Computed values

KTlIn2Cl4 (P2/m) by DFT (PBEsol) (remark: without LO-TO splitting) → top optical phonon 152 cm⁻¹